DFT results

When the V_O defect in BiCuO2 [P21/m] (site 2e at 0.8 0.25 0.92) is calculated with DD-RSH-CAM (remark: further charges may be stable), the (+2/+1) CTL above the VBM is 0.98 eV, the (+2/+1) CTL below the CBM is 1.50 eV, the (+1/0) CTL above the VBM is 1.23 eV and the (+1/0) CTL below the CBM is 1.24 eV.

When the Cd_Ag defect in AgCd2InSe4 [I-42m] is calculated with HSE, the (+1/0) CTL above the VBM is 1.18 eV and the (+1/0) CTL below the CBM is 0.01 eV.

We ran r²SCAN+rVV10 with HSE06 band edges on the N_O defect in O1-NiO2 and found that its (+1/0) CTL above the VBM is 0.70 eV, its (+1/0) CTL below the CBM is 1.78 eV, its (0/-1) CTL above the VBM is 1.66 eV and its (0/-1) CTL below the CBM is 0.83 eV.

When the (O_N–S_N) defect complex in AlN is calculated with r²SCAN (remark: at or just beyond a band edge in HSE06), the (0/-1) CTL above the VBM is 5.12 eV.